First-principles data

compound	space group	functional	V/N [Å^3/atom]
HfSnSe4	P2/m	rVV10	27
RbKCdTe2	I-4m2, no. 119	PET-MAD-S 1.6+D3(BJ) (machine-learned potential)	38